Calculated properties

compound & space group & case & functional & result \\
\hline
BiHf$_7$Si$_7$O$_{27}$(BO$_3$)(O$_2$) & Pm & (100)-oriented surface & r2SCAN+rVV10 & surface energy σ 0.63 J/m2 \\
Sr$_3$LaAlNb$_4$SiO$_{14}$ & P2$_1$ & - & DD-RSH-CAM with spin-orbit coupling & computed bandgap energy 2.76 eV \\